With PBEsol, we obtain for CoAlGe (space group P4/nmm) (+2% biaxial strain in the (110) plane) a net magnetic moment of 0.1 μB per atom.
With r2SCAN, we obtain for IrCo4 (space group I4/m) a formation energy of 0.0 eV per atom.
With HSE06, we obtain for Mg2Y3In (space group P-3m1, trigonal) a bulk modulus of 51 GPa.
With PET-MAD-S 1.6 (machine-learned potential), we obtain for TaMoC2 (space group P-6, hexagonal) (remark: without LO-TO splitting) a highest zone-center phonon frequency of 804 cm⁻¹.
With HSE06, we obtain for B3 beryllium sulfide (+1% biaxial strain in the (110) plane) a calculated smallest direct gap of 6.669 eV, an energy relative to the unstrained cell of 2.014 meV/atom and a mean in-plane stress, positive in tension of 2.229 GPa.
With r2SCAN, we obtain for Co4Zn (space group I4/m, tetragonal) (at 16 GPa) a lowest optical phonon at the zone centre (negative if imaginary) of 211.3 cm⁻¹.
Calculations on In4PAsSb2 (space group I-4, tetragonal) with PBEsol (remark: without LO-TO splitting) yield a highest zone-center phonon frequency of 298 cm⁻¹.
Calculations on Cd5Mg3Se4Te4 (space group R3m, rhombohedral) with HSE06 yield a calculated smallest direct gap of 1.337 eV.
Calculations on Ca10CuAg (space group I4/mmm) (-2.4% biaxial strain in the (110) plane) with HSE06 yield a calculated band gap of 0.0 eV.
Calculations on KLiS (space group P4/nmm, tetragonal) (on the lattice of RbLiS) with LDA (remark: doubtful) yield a hole mass (harmonic mean over directions) of 1.099 m_e.
With PBEsol+DMFT, we obtain for Ni5AuAg2 (space group Fmm2, orthorhombic) a largest lasting moment of a d shell in the paramagnet of 0.423 μB, a largest instantaneous moment of a d shell of 1.018 μB and a mass enhancement of the quasiparticles of 2.853.
With LDA, we obtain for Cd4Zn2S3Se3 (space group P3m1) a calculated smallest direct gap of 0.472 eV.